Computed values

[DFT (PBEsol)] ordered Ca2NBr0.5I0.5 (11-20) surface [R-3m, No. 166], thickness t = 3.7 Å: VBM depth below vacuum = 3.2 eV
[PET-OMAD-S (machine-learned potential)] CaMgGa2 [Fm-3m] (remark: without LO-TO splitting): highest Γ-point phonon frequency = 210 1/cm
[r2SCAN meta-GGA] Mo12Sn3Pb [Fm-3, No. 202]: E_form = 0.1 eV/atom
[MACE-MPA-0 (machine-learned potential)] Ca2ZrO4 [Pbam] (remark: without LO-TO splitting): highest Γ-point phonon frequency = 618 1/cm
[SevenNet-0 (machine-learned potential)] La6AuAg [C2/m, No. 12], point defect Cu_Ag, on 1 of 4 sublattice sites: ΔE_sub = 0.2 eV
[HSE06 hybrid DFT] gamma-WO3, point defect Ir_W (site 2 of 2), on 1 of 8 sublattice sites (remark: doubtful): calculated maximum gap around the Fermi energy = 0.673 eV, total magnetization of the cell = 2.999 μ_B, largest atomic spin magnetic moment = 1.413 μ_B; vs expt.: undoped WO3 (P21/c): band gap = 2.72 eV
[r2SCAN meta-GGA] TiZnGa [P-6m2, No. 187], neutral point defect Ga_Zn, 36 atoms/cell: avg. 1NN radial relaxation around the defect (+ outward, − inward) = 0.038 Å, largest host-atom relaxation distance = 0.049 Å
[r2SCAN meta-GGA] AcCuTeO6 (11-20) surface [P312, No. 149], thickness t = 10.4 Å: largest atomic spin magnetic moment = 1.016 μ_B
[PBEsol+DMFT] KMnSbI6 (11-20) surface [P312, No. 149], thickness t = 7.6 Å: largest lasting magnetic moment of any d shell in the paramagnetic regime = 4.862 μ_B, largest instantaneous d-electron local moment = 4.876 μ_B
[DFT (PBEsol)] avogadrite (KBF4): calculated E_gap = 8.1 eV
[PET-OMAD-S (machine-learned potential)] La8Ga6AlTl [Fmm2]: mean atomic volume = 28 Å3/atom
[DFT (PBEsol)] VFe2Sn3 [Cmmm, No. 65]: mean atomic volume = 18 Å3/atom
[r2SCAN+rVV10] V2O5 [Cc, No. 9], neutral point defect Vac_O (site 5 of 5), V-rich environment, 28 atoms per supercell: energy of formation = -1.6 eV
[BEEF-vdW] MgIr2In [Fm-3m, No. 225], neutral point defect Mg_In, 32 atoms/cell: density of states within about 0.4 eV of the Fermi energy = 0.444 states/eV per atom
[DFT (PBEsol)] CaVGe3 (11-20) surface [P63/mmc, No. 194], thickness t = 12.3 Å: density of states within about 0.2 eV of the Fermi energy = 0.484 states/eV per atom
[optPBE-vdW] Pd2Cd [P-1, No. 2]: density of states within about 0.4 eV of the Fermi energy = 0.505 states/eV per atom
[DFT (PBEsol)] CoRh2S4 [Fd-3m, No. 227], point defect As_S, x_As = 12.5%: density of states within about 0.4 eV of the Fermi energy = 0.540 states/eV per atom
[SCAN+rVV10] MgTiPd14 [P4/mmm], neutral Mg-on-Pd antisite (site 4 of 5), 32-atom cell, from the pure elements (remark: doubtful: it includes the strain energy of another functional's geometry): energy of formation = -1.1 eV
[HSE06 hybrid DFT] La2Ni3Ga2 [P21/m, No. 11], point defect In_Ga, on 1 of 8 sublattice sites (remark: doubtful: it includes the strain energy of another functional's geometry): ΔE_sub = 0.5 eV
[HSE12] In6AlP2As5 [Cm, No. 8]: calculated maximum gap around the Fermi energy = 1.111 eV, calculated electronic gap between occupied and empty levels = 1.111 eV
[r2SCAN meta-GGA] Ta2Mo3 [I4/mmm, No. 139], neutral point defect V_Mo (14-fold site), 25 atoms/cell: density of states within about 0.4 eV of the Fermi energy = 0.677 states/eV per atom
[sX-LDA] AgIBr2 (100) surface [C2/m, No. 12], thickness t = 3.7 Å: calculated E_g (direct) = 1.715 eV
[DFT (PBEsol)] Hf5CoZn4 [P4/mmm], (110) surface, 6.8 Å film: density of states within about 0.2 eV of the Fermi energy = 0.991 states/eV per atom
[DFT (PBEsol)] ordered Si0.5Ge0.125Sn0.375 [Pmm2, No. 25], neutral point defect V_Si (site 3 of 3), 32 atoms/cell: density of states within about 0.4 eV of the Fermi energy = 0.268 states/eV per atom